With DFT-HSE06, we obtain for AgSbS in Pnma a calculated minimum vertical gap between the valence and conduction bands of 0.86 eV and a calculated band-gap energy (incl. SOC) of 0.70 eV. With DFT-HSE06, we obtain for cubic Mg2Ge a calculated minimum vertical gap between the valence and conduction bands of 1.79 eV and a calculated band-gap energy (incl. SOC) of 0.44 eV. As measured, Mg2Ge (Fm-3m) has a smallest direct gap of 1.64 eV and a band gap of 0.54 eV (antifluorite, 298 K, indirect). With r²SCANh, we obtain for monoclinic K3FeO3 in C2/m a calculated minimum vertical gap between the valence and conduction bands of 3.28 eV, a D_calc of 2.96 g cm⁻³ and an energy relative to competing phases of 10 meV per atom. With DFT-HSE06, we obtain for monoclinic Ag2CdSnSe2S2 in C2 a calculated minimum vertical gap between the valence and conduction bands of 1.00 eV and a calculated band-gap energy (incl. SOC) of 0.97 eV. With DFT-HSE06, we obtain for rhombohedral SrPb3S4 in R-3m a calculated minimum vertical gap between the valence and conduction bands of 1.43 eV and a calculated band-gap energy (incl. SOC) of 0.96 eV. With DFT-HSE06, we obtain for orthorhombic RbAg2I3 in Cmcm a calculated minimum vertical gap between the valence and conduction bands of 3.19 eV and a calculated band-gap energy (incl. SOC) of 2.95 eV. Calculations on tetragonal Cu2MnI4 in I-42m with HSEsol yield a calculated minimum vertical gap between the valence and conduction bands of 3.20 eV, a D_calc of 5.21 g cm⁻³ and an energy relative to competing phases of 29 meV per atom. Calculations on tetragonal Ag2CdBr4 in I-42m with DFT-HSE06 yield a calculated minimum vertical gap between the valence and conduction bands of 2.84 eV.